Computed values

mBEEF run on ZrV2Se4Te2 in #156, no spin finished: electronic DOS in a window of about ±0.4 eV centered on the Fermi energy = 0.689 states/eV per atom
DFT (r2SCAN) run on MgMo5S8 in F-43m, on the lattice of MgMo5Se8 finished: mean nearest-neighbor separation = 2.444 Å, average distance from the S site to its 4 nearest neighbors = 2.574 Å
SevenNet-l3i5 (machine-learned potential) run on Ta2VPd9 in P4/mmm (remark: without LO-TO splitting) finished: maximum zone-center phonon frequency (no LO-TO splitting) = 203 1/cm
rev-vdW-DF2 run on MnIr3O8 in R-3m finished: mass density = 8.970 g/cm³, mean nearest-neighbor separation = 1.978 Å, lattice parameter along the a axis = 6.169 Å, lattice constant c = 12.80 Å, average distance from the Ir site to its 6 nearest neighbors = 2.019 Å